rev-vdW-DF2 predicts that H2* dissociation to 2 H* on CH2CHCHCH2/Ru(0001) at a coverage of 2.0 CH2CHCHCH2/nm² (1.02 nm² of surface per periodic cell) (remark: not checked against measurements; an adsorbed state may be short-lived) has a reaction energy for separately adsorbed reactants and products of -0.72 eV.
RPBE//r2SCAN+rVV10 gives the reaction O-H* + O-SiHCl2* → (O)2SiHCl* + HCl (later ligand exchange; following O-H* + SiHCl3 → O-SiHCl2* + HCl; the grafted Si is bonded to one O of the surface) on amorphous InGaZnO4 with 6.9 OH/nm² (cell cross-section 1.16 nm² parallel to the surface) (remark: not checked against measurements; may be largely strain; one patch of a glass that a learned potential made) an energy change of reaction, final state = separated products of 0.04 eV, an E_rxn, adsorbed final state, no desorption of -0.05 eV and a ΔE_des of the gaseous product of 0.10 eV.
RPBE//rev-vdW-DF2 predicts that H2* + Cl* → HCl* + H* on an Al-terminated RuAl(100) slab (remark: not checked against measurements) has a reaction energy for separately adsorbed reactants and products of 1.49 eV.
RPBE//rev-vdW-DF2 gives the surface reaction Al(N(CH3)2)(Me-amd)(ads) → Al(Me-amd)(ads) + N(CH3)2(ads) on IrAl(110) (Al/Ir termination) (Me-amd: N,N'-dimethylacetamidinate) (remark: this method puts whole depositions too far uphill) a reaction energy for separately adsorbed reactants and products of 0.25 eV.
optB88-vdW//rev-vdW-DF2 predicts that the reaction Rh(PF3)4* → Rh(PF3)3* + PF3* on Al/Rh-terminated RhAl(110) (remark: this method puts whole depositions too far uphill) has a reaction energy for separately adsorbed reactants and products of -1.87 eV.
ωB97M-V//r2SCAN+rVV10 gives the reaction O-H* + Ru(tmm)(CO)3 → O-Ru(CO)3(tmm·H)* (Ru(tmm)(CO)3 = tricarbonyl(trimethylenemethane)ruthenium) at a full inhibitor layer of butyltrihydroxysilane (bound by Si(nBu)(OH)3 + H* → SiC4H11O2* + H2O; 2.8 per nm²) on amorphous SiO2 with 4.1 OH/nm² (cell footprint 1.45 nm²) (remark: not checked against measurements; one patch of a glass that a learned potential made; the slab has a lower form) a reaction energy before product desorption, relative to the separated reactants of -0.47 eV.
RPBE//rev-vdW-DF2 predicts that H atom transfer from adsorbed CH3CH2C to the Si-terminated C54-TiSi2(111) surface, leaving CH3CHC* (remark: not checked against measurements) has a reaction energy for separately adsorbed reactants and products of 0.20 eV.
r2SCAN+rVV10//rev-vdW-DF2 gives the reaction cyclo[C(CHC)CHCHCHCH]* → CHCHC(CHC)CHCH* on Co(0001) (remark: not checked against measurements; its magnetic state may differ from rev-vdW-DF2's) a reaction energy for separately adsorbed reactants and products of 0.35 eV.